According to r2SCAN meta-GGA, CaYAg₂Ga₄ in No. 38 (-4.5% axial strain in the [100] direction) has a longest center-to-vertex distance in the Y coordination polyhedron of 3.766 Å and an average lateral strain of 1.258 %.
According to r2SCAN meta-GGA, CaLaY2Te4 in P2/m (+1.6% uniaxial strain along [001]) has a longest center-to-vertex distance in the Y coordination polyhedron of 3.148 Å and an average lateral strain of -0.570 %.